PtCuAg2 (P4mm) by r2SCAN => states at Fermi level with spin-orbit coupling 0.33 per eV per atom